First-principles data

compound & symmetry & system & theory & E(ε) − E(0) [meV atom⁻¹] & uniaxial tensile stress (negative in compression) [GPa] \\
\hline
β-cristobalite-type germanium(IV) oxide & I$\bar{4}$2d, no. 122 & ε = +2.4% along [001], all other strain components zero & GGA-PBEsol & 1.261 & 1.196 \\